Computed values

formula  system  functional  remark  BE(Ru 3d5/2) relative to the Fermi edge with single-line experimental calibration [eV]  Ru 3d5/2 CLS relative to the substrate component [eV]
Ru(0001), with a full layer of H in fcc hollows  surface Ru atom (bonded to 3 H and 9 Ru, and to N of the adsorbate; 0.3 Å above the adsorbate-free surface's top heavy atom) beside intact adsorbed NO, coverage 0.99 per nm²  PBEsol ΔSCF on r2SCAN+rVV10 geometries  a bond of the surface opens  280.01  0.02